Computed values

double perovskite NaCa₂IO₆, (001) surface, outermost layer Ca, subsurface O, from the bulk band edges / r²SCAN / electron affinity 1.11 eV
InSbS₃ (space group Pnma), (101) surface, outermost layer Sb, subsurface S and S, from the bulk band edges / HSE / electron affinity 3.15 eV
WMoF₆ (space group R3̄), (011̄2) surface, outermost layer 2 F, subsurface 2 F and WMo, from the bulk band edges / HSE / electron affinity 4.53 eV
Zn₂Si₂As₃P (space group C2), (110) surface, outermost layer half a plane of Zn, subsurface As, from the bulk band edges / HSE / electron affinity 3.76 eV
α-GaF₃, (112̄0) surface, outermost layer 2 F, subsurface F, from the bulk band edges / HSE / electron affinity 5.83 eV
CuScW₂O₈ (space group P1̄), (11̄1) surface, outermost layer O, subsurface O and O, from the bulk band edges / r²SCAN / electron affinity 4.76 eV
melilite-type Na₂LiBe₂F₇, (100) surface, outermost layer F, subsurface BeF, from the bulk band edges / r²SCAN / electron affinity 0.84 eV
cooperite (PtS), (001) surface, outermost layer half a plane of Pt, subsurface S, from the bulk band edges / r²SCAN / electron affinity 5.16 eV
Bi₃SbS₆ (space group P2₁/m), (001) surface, outermost layer S, subsurface Bi, from the bulk band edges / r²SCAN+rVV10 / electron affinity 4.32 eV
Fe(SO₄)F (space group C2/c), (111̄) surface, outermost layer O, subsurface S, O and 2 O, from the bulk band edges / r²SCAN+U / electron affinity 7.50 eV
K₂Zn₃(SeO₃)₄ (space group C2/c), (100) surface, outermost layer K, subsurface Se, from the bulk band edges / r²SCAN / electron affinity 0.84 eV
SrTe₃O₈ (space group P4₂/m), (100) surface, outermost layer half a plane of O, subsurface Te, from the bulk band edges / HSE / electron affinity 3.32 eV
Y₂MgSe₄ (space group Fd3̄m), (110) surface, outermost layer half a plane of YSe₂, subsurface YMgSe₂, from the bulk band edges / r²SCAN+rVV10 / electron affinity 4.44 eV
Ca₂MoO₄ (space group Pbca), (001) surface, outermost layer O, subsurface Ca, from the bulk band edges / r²SCAN+U / electron affinity 1.48 eV
BaCaMgF₆ (space group P3̄1c), (101̄1) surface, outermost layer F, subsurface F and Mg, from the bulk band edges / r²SCAN / electron affinity 1.18 eV
Ba₃P₄ (space group Fdd2), (100) surface, outermost layer P, subsurface P and Ba, from the bulk band edges / r²SCAN+rVV10 / electron affinity 2.30 eV